cuprite (Cu2O) was studied in HSEsol, where its computed smallest direct gap equals 2.035 eV. In the lab, it shows a band gap of 2.2 eV (cuprite). triclinic ZrTi2Si3O12 [P1] was studied in PBEsol (remark: doubtful), where its me* equals 6.67 m0. Cl substituting for Se (next to 3 Sn) in SnPtSe4 [P-3m1] (1 in 16) was studied in PBE+D3(BJ), where its density of states within about 0.4 eV of the Fermi energy equals 0.274 states/eV per atom. rhombohedral ScAl3O6 [R3] was studied in MACE-MPA-0 (machine-learned potential), where its bulk elastic modulus equals 204 GPa. trigonal Cd12S9Te2Se [P31m] was studied in r2SCAN, where its directionally averaged hole effective mass (harmonic mean) equals 0.340 m0 and its E_mix (ref. Cd4S3Se and Cd4S3Te, both P3m1) equals -0.809 meV per atom. Within PBE, vanadium replacing Mo in a sheet of ordered W0.5Mo0.5S2 (biaxial strain ε∥ = +2%, V doping level 16.7%) (remark: doubtful: the k-mesh, or the interpolation on it, may be too coarse) is found to have a net magnetic moment of the simulation cell (spin only) of 0.500 μB and a highest spin moment of any atom of 0.217 μB. Within PBE+D3, monoclinic InGaS3 (010) [Cm] (5.8 Å thin film) is found to have a VBM depth below vacuum of 6.22 eV. A neutral Pb antisite on the Sn site (PbSn) (next to 6 Te) in trigonal Sn2PbSeTe2 [P3m1] (supercell size: 24 atoms) was studied in PBEsol, where its average outward breathing displacement of the defect's nearest neighbours equals 0.043 Å and its greatest distance moved by any host atom equals 0.063 Å.